Simulation summary

r2SCAN+rVV10 gives GaLiP2S6 (space group P312, No. 149) a ΔHf of -0.61 eV/atom.
HSE06+D3 predicts that AlOF (space group P21/c, No. 14) (ISPIN = 1) has a ΔHf of -3.24 eV/atom.
r2SCAN+U predicts that CsVP2O7 (space group P21/c) has a ΔHf of -2.60 eV/atom.
As measured, BaI2 (Pnma) has a formation enthalpy of -602 kJ/mol, or -2.08 eV/atom (298 K). DFT (r2SCAN) predicts that BaI2 (space group P-3m1) has a ΔHf of -2.03 eV/atom.
DFT (r2SCAN) predicts that BeMn2 (space group I4/mcm, No. 140) has a ΔHf of -0.06 eV/atom.
DFT (r2SCAN) gives Rh3CaSi2 (space group Imma, No. 74) (ISPIN = 1) a ΔHf of -0.99 eV/atom.
DFT (r2SCAN) predicts that Mn2KH5 (space group P321, No. 150) has a ΔHf of -0.03 eV/atom.
DFT (PBE) gives LiAsF6 (space group Fm-3m, No. 225) a ΔHf of -2.36 eV/atom.
In experiments on CaN6 (Fddd), the formation enthalpy is 3.5 kcal/mol (298 K). DFT (r2SCAN) predicts that CaN6 (space group I422, No. 97) has a ΔHf of -0.17 eV/atom.
DFT (PBE) predicts that Be2Zn3O5 (space group Cmc21, No. 36) has a ΔHf of -1.91 eV/atom.
DFT (r2SCAN) gives Mn3Na2S4 (space group I-42m, No. 121) a ΔHf of -1.20 eV/atom.
r2SCAN+rVV10 predicts that TlCl2 (space group P4/nbm) has a ΔHf of -1.04 eV/atom.
DFT (r2SCAN) predicts that ZrFeRh2 (space group Fm-3m) has a ΔHf of -0.50 eV/atom.
r2SCAN+U predicts that CoBiF6 (space group P-1, No. 2) has a ΔHf of -2.33 eV/atom.
DFT (r2SCAN) gives Li2ZrWN4 (space group I-4) a ΔHf of -1.05 eV/atom.
r2SCAN+D4 gives Au2PtI4 (space group I4/m, No. 87) a ΔHf of 0.00 eV/atom.
DFT (r2SCAN) gives Re3WNb2RbTe6 (space group Pm, No. 6) a ΔHf of -0.42 eV/atom.
DFT (PBE) gives ZrNb2Si6 (space group C222) a ΔHf of -0.55 eV/atom.
r2SCAN+rVV10 gives SnBa2Br6 (space group P-3m1, No. 164) a ΔHf of -1.83 eV/atom.
r2SCAN+U predicts that HfTl2F6 (space group Fm-3m, No. 225) has a ΔHf of -3.13 eV/atom.
DFT (PBEsol) gives cubic Laves phase Rh2Sr a ΔHf of -0.20 eV/atom.
hybrid DFT (HSE06) gives RbRu2O5F (space group I41md) a ΔHf of -1.28 eV/atom.
r2SCAN+D4 gives C3S2BrCl3 (space group P21/m, No. 11) a ΔHf of 0.00 eV/atom.
hybrid DFT (HSE06) predicts that LiBeSO4F (space group P-1, No. 2) has a ΔHf of -2.22 eV/atom.
DFT (r2SCAN) gives Ir2HfAl (space group I4/mmm) a ΔHf of -1.07 eV/atom.
DFT (r2SCAN) predicts that ScPd2Ga (space group Fm-3m) has a ΔHf of -0.88 eV/atom.
Experiment gives Fe2MgO4 (magnesioferrite, cubic, Fd-3m) a formation enthalpy of -1430 kJ/mol (298 K). hybrid DFT (HSE06) gives Fe2MgO4 (space group Cmcm, No. 63) a ΔHf of -1.98 eV/atom.
DFT (r2SCAN) predicts that PdRuAc2 (space group Fm-3m, No. 225) has a ΔHf of -0.31 eV/atom.
PBE+U predicts that Ni4Na3O8 (space group P1, No. 1) has a ΔHf of -1.14 eV/atom.
r2SCAN+U predicts that Cr2KF6 (space group P-1, No. 2) has a ΔHf of -2.96 eV/atom.
DFT (r2SCAN) predicts that CoNi2Ge (space group I4/mmm, No. 139) has a ΔHf of -0.11 eV/atom.
DFT (PBE) predicts that delta′-Al3Li has a ΔHf of -0.10 eV/atom.